rev-vdW-DF2//r²SCAN+rVV10 run on initially bare Si(100), with buckled dimers (p(2×2)), after adsorbing 1.7 F per nm², reaction F(g) → F(surface), 1.18 nm² cell (remark: r2SCAN+rVV10 missed its lab check on metals) finished: ΔEr averaged over coverage from 0 to this value = -5.76 eV